Simulation summary

Compound & System & Functional & Remark & ΔG⦵ at 25 °C [kJ/mol] \\
\hline
aqueous conversion of [Ti(C6H5O)(OH)3(H2O)] (trigonal bipyramidal, singlet, ligand bound by 1 phenolic O) to [Ti(C6H5O)(OH)3(H2O)2] (octahedral, singlet, ligand bound by 1 phenolic O) & balanced by liquid water; ligand, in any protonation state: phenolate & ωB97M-V/SMD//B3LYP-D4 with 12 explicit outer waters and a learned potential's vibrations & not checked against measurements; unsure by about 10 kJ/mol & 27.0 \\